Computed values

Crystal	Space group	Case	Theory	Mean density of states in a window of roughly ±0.2 eV centred on EF [states/eV per atom]
Cu2AgLa8	No. 12	(110) surface plane, film 14.9 angstroms in thickness	HSE06	0.899